DFT results

ordered ZnS0.5Se0.25Te0.25 in I-4, tetragonal, arsenic dopant on a selenium site, 1 out of 5 by r²SCAN+rVV10 => net spin moment of the cell 1 μB, largest spin moment on one atom 0.267 μB
4H-SnS2 in P63mc, Mn substituting for Sn, 1 in 18 by r²SCAN+rVV10 => net spin moment of the cell 3 μB, largest spin moment on one atom 3.217 μB